Nb4ZnSiC2 (P-6m2), on the lattice of Nb4ZnAlC2 by HSEsol -> average DOS within approximately ±0.2 eV of the Fermi level 0.427 states/eV per atom
B2 IrAl (No. 221), +2.25% (110) biaxial strain, out-of-plane dimension fixed by r²SCAN -> average DOS within approximately ±0.2 eV of the Fermi level 0.291 states/eV per atom, average band velocity magnitude at EF 3.561 10⁵ m/s, strain energy per atom 23.03 meV/atom, average of the two in-plane principal stresses (tension taken as positive) 11.52 GPa
TiMo7 (No. 229) by r²SCAN -> average DOS within approximately ±0.2 eV of the Fermi level 0.467 states/eV per atom
MoAlC (P4/nmm) by GGA-PBEsol -> average DOS within approximately ±0.2 eV of the Fermi level 0.493 states/eV per atom, intraband plasma frequency ωp (isotropic average) 6.592 eV, bare in-plane plasma frequency ωp,ab 7.647 eV, free-carrier plasma energy in the c direction 3.664 eV, ρ0λ averaged over transport directions 8.005 10⁻¹⁶ Ω m², resistivity–mean free path product in the basal plane 6.090 10⁻¹⁶ Ω m²
VZrCN (No. 160) by r²SCAN -> average DOS within approximately ±0.2 eV of the Fermi level 0.440 states/eV per atom, average band velocity magnitude at EF 4.055 10⁵ m/s
Ba2CuAl (No. 160) by r²SCAN -> average DOS within approximately ±0.2 eV of the Fermi level 0.797 states/eV per atom, average band velocity magnitude at EF 2.894 10⁵ m/s, intraband plasma frequency ωp (isotropic average) 2.083 eV, bare in-plane plasma frequency ωp,ab 2.413 eV, free-carrier plasma energy in the c direction 1.171 eV, ρ0λ averaged over transport directions 43.92 10⁻¹⁶ Ω m²
VN2S6 (No. 146) by r²SCAN+D3(BJ) -> average DOS within approximately ±0.2 eV of the Fermi level 0.388 states/eV per atom
Nb3Rh (No. 225) by GGA-PBEsol -> average DOS within approximately ±0.2 eV of the Fermi level 0.685 states/eV per atom, GH 88.87 GPa, Young's modulus (Voigt–Reuss–Hill average) 234.5 GPa, energy relative to the Pm-3n phase 60.41 meV/atom, Poisson's ratio (Voigt–Reuss–Hill average) 0.320, longitudinal acoustic velocity (polycrystalline average) 5.871 km s⁻¹
AuBeAs (No. 186) by AM05 -> average DOS within approximately ±0.2 eV of the Fermi level 0.083 states/eV per atom
NbAuAl (No. 194) by WC -> average DOS within approximately ±0.2 eV of the Fermi level 0.669 states/eV per atom
ScPdGaAl4 (No. 123) by GGA-PBEsol -> average DOS within approximately ±0.2 eV of the Fermi level 0.305 states/eV per atom, GH 58.91 GPa, Young's modulus (Voigt–Reuss–Hill average) 147.9 GPa, stiffness matrix element C11 205.7 GPa, stiffness matrix element C12 30.33 GPa, stiffness matrix element C13 60.67 GPa
Sn3PbSi (R3m), on the lattice of Sn3GeSi by SCAN+rVV10 -> average DOS within approximately ±0.2 eV of the Fermi level 0.085 states/eV per atom
molybdenum monoarsenide (No. 187), [0001] axis strained uniaxially by -1% by HSEsol+SOC -> average DOS within approximately ±0.2 eV of the Fermi level 0.340 states/eV per atom, average band velocity magnitude at EF 6.793 10⁵ m/s
MgYNi4 (No. 216) by PBEsol+SOC -> average DOS within approximately ±0.2 eV of the Fermi level 0.865 states/eV per atom
Y6InBiO2 (No. 225), [110] axis strained uniaxially by -0.5% by SCAN -> average DOS within approximately ±0.2 eV of the Fermi level 0.894 states/eV per atom
AuInSb2 (No. 99) by HSE -> average DOS within approximately ±0.2 eV of the Fermi level 0.345 states/eV per atom